formula & space group & case & functional & remark & result \\
\hline
InAlPAs & P3m1, no. 156 & - & MACE-MPA-0 (machine-learned potential) & without LO-TO splitting & top zone-centre optical mode 359 1/cm \\
NaPt$_3$Al & P6/mmm, no. 191 & uniaxial strain ε = -1% along [0001] & PET-OMAD-S (machine-learned potential) & - & strain energy 1.271 meV atom⁻¹; applied uniaxial stress (σ > 0 for tension) -2.385 GPa \\
ordered Ga$_{0.5}$Al$_{0.5}$P & Cm, no. 8 & uniaxial strain ε = +2.4% along [010] & SevenNet-l3i5 (machine-learned potential) & - & average volume per atom 21.1 A^3/atom \\
CdSnO$_2$ & P4mm, no. 99 & at a pressure of 1.5 GPa & PBE+D3(BJ) & doubtful & cell length a 3.952 angstrom; lattice parameter c 4.169 angstrom; shortest Sn–neighbor distance in the first coordination shell 2.208 angstrom; longest Sn–neighbour distance in the first coordination sphere 2.208 angstrom \\